Simulation summary

[HSE06@PBE] Ge2Si (001) surface [Cmcm], 16.4 Å film, hydrogen-capped: ionization potential (IP) = 4.5 eV
[DFT (PBE)] Ti3IrSi4 [Pmc21], neutral Si vacancy (site 1 of 4), 32-atom cell, from the pure elements: formation energy = 1.2 eV
[DFT (PBE)] fluorite-type Al2Cu [Fm-3m], Co substituting for Cu, 25% Co: electronic density of states near the Fermi level (within about 0.4 eV) = 0.386 states/eV per atom
[optB88-vdW] CoPtSi4 [R-3m], Al substitutional on Co, 1 in 4 (remark: doubtful: it includes the strain energy of another functional's geometry): substitution energy = 3.0 eV